{"compound": "BaPb2Nb2O8", "space_group": "R3m", "method": "MACE-MPA-0 (machine-learned potential)", "remark": "doubtful: the cell and its end members may not have kept one structure", "energy of mixing from Ba3Nb2O8 and Pb3Nb2O8 in the R-3m structure [meV/atom]": -4.256}
{"compound": "Ba2PbNb2O8", "space_group": "R-3m", "method": "hybrid DFT (HSE06)", "remark": "doubtful: the cell and its end members may not have kept one structure", "energy of mixing from Ba3Nb2O8 and Pb3Nb2O8 in the R-3m structure [meV/atom]": 17.19}